With ωB97X-D3(BJ), we obtain for gaseous Mg(NEtMe)2 (name: bis(ethylmethylamido)magnesium) a net atomic charge of magnesium in the Hirshfeld scheme of 0.58 e and a Hirshfeld charge on each ethylmethylamido ligand of -0.29 e.